At the PET-OMat-S (machine-learned potential) level, CaPb4S5 [Immm] (remark: without LO-TO splitting) shows an ω_max(Γ) of 238 cm^-1. According to PBEsol+D3, a neutral vacant indium site (site 3 of 8) in a sheet of In4Se3S (32 atoms/cell) (remark: doubtful: the cells may differ in a second way, such as a distortion that only some of them made, so their differences needn't come from the stated change) has a net μ_spin per cell of 0.332 Bohr magnetons and a max. atomic spin moment m_s of 0.065 Bohr magnetons. At the r2SCAN level, La4RhPtTe2 [P2/m] shows a mean density of states in a window of roughly ±0.4 eV centred on E_F of 0.606 states/eV per atom. According to HSE06, a cadmium atom occupying a thallium lattice site in RbTlIn2I4 [P2/m] (1 out of 4) (remark: doubtful: it includes the strain energy of another functional's geometry) has a ΔE_sub of 1.6 eV. At the r2SCAN level, HfTiSi [P31m] shows a mean density of states in a window of roughly ±0.4 eV centred on E_F of 0.570 states/eV per atom. According to PET-OMAD-S (machine-learned potential), ScMo2Al4 [I4/mmm] has a bulk elastic modulus of 131 GPa. At the r2SCAN level, MgZnC2N4 [I212121] shows a mixing energy relative to ZnCN2 and MgCN2 in the I-42d structure of 0.990 meV/atom. According to SevenNet-l3i5 (machine-learned potential), Ta10MoWCo8 [I4/mmm] has a V/N of 15 Å³/atom. According to HSEsol, a (001) slab of Sr2SnS3 [C2/c] (4.0 Å thick film) has a VBM depth below vacuum of 4.2 eV. At the WC level, a neutral interstitial copper atom in Mg3Zn4S5Se2 [R3m] (42-atom cell, μ_i = μ_i(pure element)) (remark: doubtful: it includes the strain energy of another functional's geometry) shows a ΔE_f of 2.9 eV. According to r2SCAN+rVV10, HfPt2S3Se3 [P3m1] has a computed width of the largest electronic gap close to E_F of 0.535 eV and a computed E_gap (HOMO-LUMO) of 0.535 eV. According to PBEsol, Hf3UN4 [Pm-3m] has a polycrystalline longitudinal sound velocity of 5.912 km s⁻¹, a polycrystalline transverse sound velocity of 3.424 km s⁻¹ and a θ_D^el of 493.9 K. At the PBEsol level, Cs2MoOCl5 [I4mm] shows a single-crystal elastic constant C33 of 18.74 GPa, a single-crystal elastic constant C44 of 7.29 GPa, a max. atomic spin moment m_s of 0.443 Bohr magnetons, a Hill-averaged Poisson ratio of 0.272, a polycrystalline longitudinal sound velocity of 2.322 km s⁻¹ and a polycrystalline transverse sound velocity of 1.298 km s⁻¹. According to r2SCAN, a (11-20) slab of CoCuAl5 [R3m] (7.0 Å thick film) has a net magnetization of 0.2 μB/atom. According to r2SCAN, a neutral vacant phosphorus site (next to 1 Al and 3 In) in In2Al2N3P [Pm] (32 atoms/cell) has an average outward displacement of the defect's nearest neighbors of -0.315 angstrom and a max. displacement of host atoms of 0.406 angstrom. According to LDA, Hg substituting for Cd (next to 4 S) in CdZn3S3Se [P3m1] (1 in 8) has a computed width of the largest electronic gap close to E_F of 0.568 eV and a computed E_gap (HOMO-LUMO) of 0.568 eV.